## Ta2VN3 in P63/mmc
DFT (PBEsol) results
volume: 10 Å^3/atom

## Zr2Pd2LiAg in Amm2
r2SCAN+D3(BJ)-ATM results
volume: 17 Å^3/atom

## GePdNi<sub>2</sub>Si<sub>2</sub> in P4mm, No. 99
WC results
volume: 13 Å^3/atom

## Sc<sub>3</sub>FeO in Pm-3m, No. 221
SOGGA11 results
volume: 17 Å^3/atom

## Ge<sub>2</sub>Sn<sub>4</sub>Se<sub>5</sub>Te in P3m1, No. 156
DFT (PBEsol) results
volume: 26 Å^3/atom

## InGa<sub>2</sub>AlP<sub>4</sub> in P-42m, No. 111, -0.5% (001) biaxial strain
MS2 results
volume: 22 Å^3/atom

## LuZr<sub>3</sub>In<sub>2</sub> in P-3m1, No. 164
PET-OMat-S (machine-learned potential) results
volume: 23 Å^3/atom

## Cd3Hg2Zn3S8 in P3m1, at 4.5 GPa
PBEsol+D3(BJ) results
volume: 21 Å^3/atom